tetragonal AgNaS4SnZn (No. 82), +3% biaxial strain in the (100) plane by DD-r2SCANH -> computed smallest direct gap 2.335 eV
rhombohedral CdPb4Se3Te2 (No. 166) by PBE0 -> computed smallest direct gap 1.671 eV
rhombohedral BIrO3 (No. 167) by DFT-r2SCAN -> computed smallest direct gap 2.069 eV
tetragonal AgIn2NaTe4 (No. 121) by evGW@r2SCAN -> computed smallest direct gap 1.257 eV
cubic Ga3N4Sc (No. 215), on the lattice of ScAl3N4 by r2SCAN0 -> computed smallest direct gap 5.211 eV
monoclinic AsSbTe3 (No. 11) by HSE12 -> computed smallest direct gap 0.865 eV
distorted-rutile NbO2 (No. 88), +2.4% shear strain between [001] and [110] by DFT-HSE06 -> computed smallest direct gap 1.603 eV, energy relative to the unstrained cell 1.999 meV/atom, shear stress 2.273 GPa
orthorhombic Al2As2GaP (No. 44), -2% biaxial strain in the (100) plane by PBE0@PBE -> computed smallest direct gap 3.037 eV